First-principles data

Q: What does WC give for Ca2GaSi in Amm2?
A: The average DOS within approximately ±0.2 eV of the Fermi level is 0.338 states/eV per atom and the mean carrier speed at the Fermi energy is 4.140 10⁵ m/s.

Task: estimate the r²SCAN+D3(BJ) result for a Ge atom occupying a Sn lattice site in 2H-tin(IV) sulfide (1-in-9 replacement).
Answer: unit-cell parameter a 3.632 angstrom, lattice parameter c 5.959 angstrom, mean distance between the dopant and its 6 nearest neighbours 2.446 angstrom and relative variation of the volume per atom -1.381 %

Task: estimate the DFT (PBEsol) result for CdHg2ZnS4 in C2.
Answer: directionally averaged hole effective mass (harmonic mean) 0.136 mₑ

Task: estimate the r2SCAN meta-GGA result for Fe4Co3 in I4/mmm.
Answer: average DOS within approximately ±0.2 eV of the Fermi level 0.395 states/eV per atom, spin polarisation near the Fermi level -32.46 % and highest spin moment of any atom 3.083 μ_B

Task: estimate the r2SCAN meta-GGA result for Al substituting for Ga in Y2GaTe in C2/c (1 in 10).
Answer: unit-cell parameter a 4.371 angstrom, b lattice parameter 23.31 angstrom, lattice parameter c 4.176 angstrom, mean distance between the dopant and its 9 nearest neighbours 3.023 angstrom and relative variation of the volume per atom 0.266 %

Q: What does DFT-LDA give for a neutral Pd-site vacancy (site 4 of 4) in Zr2Pd9Cu in P4/mmm (supercell of 24 atoms)?
A: The average DOS within approximately ±0.4 eV of the Fermi level is 0.601 states/eV per atom.

Task: estimate the rMS-RPBEl result for neutral Cd on the Mg site (next to 3 S and 1 Se) in Mg3Cd3S2Se4 in P3m1 (36-atom host supercell, chemical potentials taken from the elemental phases) (remark: doubtful: it includes the strain energy of another functional's geometry).
Answer: defect formation energy 1.64 eV

Task: estimate the DFT (PBEsol) result for MnGe4Se5 in I4.
Answer: highest spin moment of any atom 4.076 μ_B

Task: estimate the TPSSh result for a neutral Li vacancy in LiBaBi in P63/mmc (24-atom cell).
Answer: calculated largest energy gap near the Fermi level 0.782 eV and calculated E_gap (HOMO-LUMO) 0.000 eV

Task: estimate the HSE06+D3 result for a free-standing 2D crystal of InSe2 in C2/m (1L nanosheet).
Answer: ionisation energy 6.08 eV

Task: estimate the r2SCAN meta-GGA result for Au substituting for Cd (site 2 of 2) in Mg3Cd2HgS6 in Cm (1 in 6).
Answer: substitution energy E_sub 2.78 eV

Q: What does vdW-DF3-opt2 give for K3Ag3Sb2 in R-3m?
A: The elastic modulus C44 is 12.38 GPa, the νH is 0.284, the aggregate compressional wave velocity VP is 2.853 km/s, the isotropic aggregate VS is 1.566 km/s and the Debye temperature ΘD from the average sound velocity is 167.1 K.

Q: What does HSEsol give for Sc4P2SeS in C2/c?
A: The average DOS within approximately ±0.4 eV of the Fermi level is 0.295 states/eV per atom.

Q: What does SOGGA give for a neutral Zn-site vacancy (next to 2 Hf and 10 Zn) in HfZn8 in I4/mmm (Hf-rich case, periodic cell with 27 atoms) (remark: doubtful: it includes the strain energy of another functional's geometry)?
A: The defect formation energy is 0.95 eV.

Q: What does rMS-RPBEl give for Hf substituting for Ca in CaV2O5 in P21/m (1 in 4)?
A: The net μ_spin per cell is 0.004 μ_B and the highest spin moment of any atom is 1.437 μ_B.

Q: What does PET-OMat-S (machine-learned potential) give for Ta4V4Ga3Ge in P2/m?
A: The bulk modulus K is 180 GPa.

Q: What does rVV10 give for a neutral Sn-on-Ta antisite (site 2 of 2) in Ta3Sn in P4/mmm (32-atom cell)?
A: The average DOS within approximately ±0.4 eV of the Fermi level is 0.647 states/eV per atom.

Task: estimate the r2SCAN meta-GGA result for an Y3CoAl3Sn2(10-10) slab in P-62m (film thickness 12.4 Å).
Answer: vacuum work function 3.47 eV

Task: estimate the PET-OMat-S (machine-learned potential) result for BeZn4S3Te2 in R3m.
Answer: elastic modulus C44 24.60 GPa, νH 0.301, aggregate compressional wave velocity VP 4.470 km/s, isotropic aggregate VS 2.386 km/s and Debye temperature ΘD from the average sound velocity 280.7 K

Q: What does DFT-LDA give for a neutral Ca-site vacancy in Ca2Ir2Al3 in C2/m (supercell of 28 atoms)?
A: The average DOS within approximately ±0.4 eV of the Fermi level is 0.489 states/eV per atom.

Task: estimate the r²SCAN+D4+SOC result for SrAgP in P63/mmc (remark: doubtful: it includes the strain energy of another functional's geometry).
Answer: E_f -0.88 eV/atom

Task: estimate the r²SCAN+rVV10 result for Mg4NiAu2 in R-3m.
Answer: volume per atom 17.8 Å³/atom

Task: estimate the HSE06 hybrid DFT result for the (100) surface of Fe8Co2Si in C2/m (13.7 Å film).
Answer: vacuum work function 4.12 eV

Task: estimate the rev-vdW-DF2 result for an As atom occupying a Se lattice site in 2H-niobium(IV) selenide (1-in-16 replacement) (remark: doubtful: the cells may differ in a second way, such as a distortion that only some of them made, so their differences needn't come from the stated change).
Answer: average DOS within approximately ±0.4 eV of the Fermi level 0.725 states/eV per atom

Q: What does HSEsol give for LaCu2Au in Cmcm?
A: The volume per atom is 19.9 Å³/atom.

Q: What does TPSS give for Li2CrCl4 in C2/c (remark: not the ground state)?
A: The highest spin moment of any atom is 3.687 μ_B.

Task: estimate the DFT-LDA result for a neutral Ta vacancy in TaSn2S3Se3 in P3m1 (36-atom cell, from the pure elements) (remark: doubtful: it includes the strain energy of another functional's geometry).
Answer: defect formation energy 3.21 eV

Task: estimate the r²SCAN+D3(BJ)-ATM result for a neutral native F interstitial in Rb4KF5 in Immm (30-atom host supercell, chemical potentials taken from the elemental phases) (remark: doubtful: it includes the strain energy of another functional's geometry).
Answer: defect formation energy 0.26 eV

Task: estimate the SevenNet-l3i5+D3(BJ) (machine-learned potential) result for Al4In3GaN8 in Cm.
Answer: energy relative to the composition-weighted average of AlGaN2 and AlInN2 in their P3m1 forms 8.115 meV/atom

Task: estimate the HSE12s result for ScGaIn6Al2N10 in C2.
Answer: energy relative to the composition-weighted average of ScIn3AlN5 and GaIn3AlN5 in their Imm2 forms 1.955 meV/atom

Q: What does r²SCAN+D3(BJ) give for Sn2Se3 in R-3c?
A: The calculated energy band gap is 0.00 eV.

Q: What does PBEsol+DMFT give for Co5Sb4 in I4/m?
A: The maximum dynamically screened moment of a d shell in the paramagnetic state is 0.603 μ_B, the largest equal-time local magnetic moment of any d shell is 1.510 μ_B and the quasiparticle mass enhancement 1/Z is 1.610.